| Formula | Method | Remark | Result |
|---|---|---|---|
| FePd gate on amorphous ZrO2 | DFT (r2SCAN) | a learned potential made the glass; this method failed a lab check: effective work function on HfO₂ | effective work function 4.59 eV |
| PtSc gate on amorphous Al2O3 | DFT (r2SCAN) | a learned potential made the glass; this method failed a lab check: effective work function on HfO₂ | effective work function 3.70 eV |
| AgSr on amorphous SiO2 | DFT (r2SCAN) | a learned potential made the glass | effective work function 2.93 eV; Φ_m of the separated electrode 2.48 eV; unrelaxed W_ad 2.04 J/m² |
| V3Al on amorphous SiO2 | DFT (r2SCAN) | a learned potential made the glass | effective work function 3.95 eV; Φ_m of the separated electrode 4.11 eV; unrelaxed W_ad 1.36 J/m² |
| In3Ni gate on amorphous SiO2 | DFT (r2SCAN) | a learned potential made the glass | effective work function 4.10 eV; Φ_m of the separated electrode 4.07 eV; unrelaxed W_ad 0.095 J/m² |
| Hf3In gate on amorphous HfO2 | DFT (r2SCAN) | a learned potential made the glass; this method failed a lab check: effective work function on HfO₂ | effective work function 3.58 eV |
| Ga3Pt gate on amorphous SiO2 | DFT (r2SCAN) | a learned potential made the glass | effective work function 4.33 eV; Φ_m of the separated electrode 4.26 eV; unrelaxed W_ad 0.222 J/m² |
| PdZr gate on amorphous SiO2 | DFT (r2SCAN) | a learned potential made the glass | effective work function 3.83 eV; Φ_m of the separated electrode 3.66 eV; unrelaxed W_ad 1.95 J/m² |
| CdHf gate on amorphous ZrO2 | DFT (r2SCAN) | a learned potential made the glass; this method failed a lab check: effective work function on HfO₂ | effective work function 3.73 eV |
| ScW gate on amorphous SiO2 | DFT (r2SCAN) | a learned potential made the glass | effective work function 3.34 eV; Φ_m of the separated electrode 3.04 eV; unrelaxed W_ad 3.29 J/m² |
| Pd gate on amorphous HfSiO4 | DFT (r2SCAN) | a learned potential made the glass; this method failed a lab check: effective work function on HfO₂ | effective work function 5.35 eV |
| Ir3Rh gate on amorphous ZrO2 | DFT (r2SCAN) | a learned potential made the glass; this method failed a lab check: effective work function on HfO₂ | effective work function 4.73 eV |